DFT results

Crystal, Space group, System, Theory, Remark, Result
SiI2 on Si-terminated C54-TiSi2(111), -, -, optB88-vdW//rev-vdW-DF2, "the same calculation in rev-vdW-DF2 missed its lab check on binding energies; some starts fell apart, so it may be short-lived", "adsorption Gibbs free energy ΔG_ads(T, p) at T = 200 °C and p = 10 Pa, harmonic approximation -0.81 eV; adsorption Gibbs free energy ΔG_ads(T, p) at T = 300 °C and p = 10 Pa, harmonic approximation -0.54 eV; adsorption Gibbs free energy ΔG_ads(T, p) at T = 400 °C and p = 10 Pa, harmonic approximation -0.27 eV"
clean RuAl(110) slab, -, "Cl atom (bonded to Al and 2 Ru of the surface) of reacted AlMe2Cl (split into C2H6Al (on Ru) and Cl (on Al and Ru)), surface concentration Γ = 1.00 nm⁻²", r2SCAN on r2SCAN+rVV10 geometries, other products may be lower, Cl Bader charge (ground state) -0.66 e; Bader charge of Cl with the core hole (hole charge included) -0.12 e; extra electrons in the adsorbate's Bader volumes with the core hole relative to the ground state (overestimate of charge transfer) 0.53
amorphous indium gallium oxide with an atomic In:Ga ratio of 1:1, -, "In atom (bonded to 6 O; 2.53 Å from the defect) at interstitial H (charge +1; as a hydroxyl; nearest metals Ga at 2.4 Å, Ga at 2.5 Å, In at 2.5 Å, In at 2.6 Å and Ga at 3.1 Å)", HSE06 on r2SCAN geometries, "such values missed their lab check, which had only other elements; a learned potential made the glass", ¹¹⁵In C_Q -109 MHz
CHNH2* dissociation into NH2* and CH* on Mo(111), -, -, r2SCAN+rVV10//rev-vdW-DF2, not checked against measurements, ΔE of reaction with adsorbates at infinite separation -1.41 eV
substitutional defect F_Se in an unsupported InSe sheet one monolayer thick, -, -, HSE, not checked against measurements, "defect formation energy in the neutral charge state, with chemical potentials set by F2 gas and solid Se -0.91 eV"
rearranged form of amorphous SiO2 with OH, -, "recoil ejection of O from the surface, O sitting 1.59 Å below the top atom, 2-fold coordinated to substrate Si, one run after a 12.58 eV kick straight out along the normal, lateral cell area 1.45 nm², 0 K", r2SCAN molecular dynamics, a learned potential made the glass, height of the O atom above its initial position at 56.79 fs 3.55 Å; height of the O atom above its initial position at 68.79 fs 4.03 Å; height of the O atom above its initial position at 82.29 fs 4.56 Å; height of the O atom above its initial position at 94.29 fs 5.02 Å
Ti2AlN, P63/mmc, "slip by 1/3[11-20] on (0001), between atomic planes 2.24 Å apart", PBEsol on r2SCAN geometries, not checked against measurements, unstable SFE with out-of-plane relaxation only 1687 mJ/m²
Si-terminated TiSi(210) (lattice parameters b < c < a) covered with atomic carbon, -, surface cell area 0.97 nm², RPBE//rev-vdW-DF2, not checked against measurements, "average formation energy per adsorbate with respect to CH4 and H2 gases, 1.0 adsorbates/nm² 2.46 eV"
amorphous-state AlF3, -, "reaction AlI* + F* + SiI4(g) → AlI2* + SiFI3(g) at a top Al atom (originally bonded to 5 F), 1.39 nm² surface cell", HSE06-D3(BJ)//r2SCAN+rVV10, not checked against measurements; one site of one small amorphous model, reaction energy of ligand uptake 0.02 eV
β-Ga2O3, C2/m, "Ni on Ga's site, charge -1, spin 1, on the Ga site with 6 O at a mean 2.00 Å, about Cs symmetry", PBEsol on HSE06 geometries, -, summed spin population Σρ(Ga) 0.03 electrons; summed spin population Σρ(Ni) 1.57 electrons; summed spin population Σρ(O) 0.40 electrons
diamond cubic Si, Fd-3m, "B–Cu defect pair (B_Si–Cu_i), charge 0, atom: Si with 1 B at 2.16 Å, 3 Si at 2.37 to 2.45 Å and 1 Cu at 2.48 Å, 2.2 Å from the defect", r2SCAN ΔSCF, such values missed their lab check; one k-point can split like atoms by about 0.3 eV; the frozen core may make Si's shifts 10 to 20% too large, Si 2p core-level shift relative to the perfect crystal 0.20 eV; initial-state term of ΔEB(Si 2p) (defective minus perfect crystal) 0.22 eV; ΔEB(Si 2p) due to final-state effects (vs. the pristine host) -0.02 eV
monoclinic HfO2, P21/c, "As on O's site, on the O site with 3 Hf neighbours at a mean 2.08 Å, net spin 0 μB at charge +7 and 1 μB at charge +6", HSE, "it has rearranged away from the named sites; one charge is never the lowest (negative U); an unsure charge correction; the carrier changes its orbital on the way; such barriers missed their lab check, and real ones can be far lower", Marcus barrier for electron capture in charge state +7 0.19 eV
"bare NiSi(010), in the setting Pnma, whose b is the shortest axis", -, "surface Ni atom (bonded to 4 Si, and to Cl of the adsorbate; 0.1 Å above the adsorbate-free surface's top heavy atom) beside reacted SiCl4 (split into Cl3Si (on Ni and Si) and Cl (on Si)), coverage 0.89 per nm²", r2SCAN on r2SCAN+rVV10 geometries, "the thin slab distorts; the surface is metastable, as it has a lower form; other products may be lower", Ni Bader charge (ground state) -0.37 e; Bader charge of Ni with the core hole (hole charge included) 0.02 e
polar orthorhombic (Pca21) HfO2 with Al on 12.5% of the cation sites and compensating vacancies on 3.12% of the O sites, -, "(001) growth plane, 0% biaxial strain, disorder represented by a single quasi-random Hf28Al4O62 supercell", GGA-PBEsol, not checked against measurements; a more distorted form of the stress-free polar phase is lower, computed band gap (counting any defect levels) 3.9 eV
bare anatase TiO2(101), -, "reaction Ti* + HCOOH(g) → Ti(HCOO)* + H* (on O) at a top Ti atom (originally bonded to 5 O), 1.55 nm² cell", rev-vdW-DF2//r2SCAN+rVV10, not checked against measurements, reaction energy of ligand uptake -1.12 eV
4H-SiC, -, "vacancy on the Si sublattice, 4H, Si(k) site, q = +2, free-carrier scattering neglected, directionally averaged", r2SCAN + T-matrix and Boltzmann transport, "this method missed its lab check on dopants that give free carriers; the defect's scattering is probably a little low; the change in the bonds probably reaches beyond the atoms calculated; rough, as its electronic state depends on the k-points; a lower structure may have been missed; this charge state may not be the stable one; sensitive to a small gap between the defect's levels", defect concentration at which κ_latt(300 K) is 10% below its defect-free value 2.7e+18 per cm³; defect concentration at which κ_latt(300 K) is 50% below its defect-free value 3.7e+19 per cm³
hcp Ru(0001) / Al2Mo-terminated R-3c Al5Mo(0001) junction, -, "bottom layer first, 3 lower to 1 upper surface cells, strain at most 2.3%, close-packed rows parallel", r²SCAN, an idealized interface, interfacial layer separation between the bottom Ru and the top Al5Mo 2.17 Å; shortest Ru-Al distance between the lower Ru and the upper Al5Mo 2.62 Å; shortest Ru-Mo distance between the lower Ru and the upper Al5Mo 2.83 Å
gas-phase dissociative electron attachment e⁻ + SiI(OMe) → SiI⁻ + OCH3, -, -, r2SCAN-D4//ωB97X-D3(BJ), not checked against measurements, thermochemical reaction threshold ΔE(0 K) 2.78 eV
"TiN (100), bare", -, "inhibitor layer of trimethylamine (bound by NMe3 → C3H8N* + ½ H2), 1.78 nm² supercell", rev-vdW-DF2//r2SCAN+rVV10, r2SCAN+rVV10 missed its lab check on layers' densities and losses; its electronic state is in doubt; this layer may not form, "differential adsorption reaction energy per molecule, 0 → 0.6 molecules/nm² (negative = exothermic) -0.22 eV; differential adsorption reaction energy per molecule, 0.6 → 1.1 molecules/nm² (negative = exothermic) -0.28 eV; differential adsorption reaction energy per molecule, 1.1 → 1.7 molecules/nm² (negative = exothermic) -0.30 eV; differential adsorption reaction energy per molecule, 1.7 → 2.2 molecules/nm² (negative = exothermic) -0.35 eV; differential adsorption reaction energy per molecule, 2.2 → 2.8 molecules/nm² (negative = exothermic) -0.17 eV; differential adsorption reaction energy per molecule, 2.8 → 3.4 molecules/nm² (negative = exothermic) 0.76 eV"
SiMe2(NMe2)2 adsorbed on bare rutile SnO2(110), -, molecularly adsorbed at 0.78 per nm², r2SCAN+rVV10, "not checked against measurements; depends on the slab's thickness; at best metastable, as a reacted form is lower in r2SCAN+rVV10", adsorption energy E_ads (negative = exothermic) -2.36 eV
the gas-phase dissociative electron attachment e⁻ + InMeF → InMe⁻ + F, -, -, B2GP-PLYP-D3(BJ)//ωB97X-D3(BJ), not checked against measurements, thermochemical reaction threshold ΔE(0 K) 3.49 eV
AuAl, P21/m, "Au on Al's site paired with one Al vacancy, cell with β = 92°", RPBE + transition-state theory with r2SCAN vibrations, the same calculation in r2SCAN missed its lab check on diffusion in compounds; a lower path may exist, log10 of the defect diffusion coefficient along the b axis in cm²/s at 300 °C -7.4
layer-ordered wurtzite AlN with all dopants in every second basal plane (Mg on 12.5% and Hf on 12.5% of all cation sites), -, "σ = 0, Al36Mg6Hf6N48 supercell, monodomain", r²SCAN, not checked against measurements, "piezoelectric coefficient e33 1.70 C/m²; piezoelectric coefficient e31 -0.58 C/m²; piezoelectric coefficient e15 -0.33 C/m²; e31,f piezoelectric coefficient of a substrate-clamped film -1.25 C/m²"
the aqueous cleavage of the Si-Si bond of Si(OSiH3)3-SiH3 (a cluster model of silicon under its native oxide) by HF, -, "3 further explicit waters, etchant at 1 mol/L, associative path", PBE0-D3(BJ)/SMD//B3LYP-D4, this method missed its lab check; the change with temperature is unreliable, common logarithm of the transition-state theory (TST) rate per bond per second in 1 molar etchant at 80 °C -4.3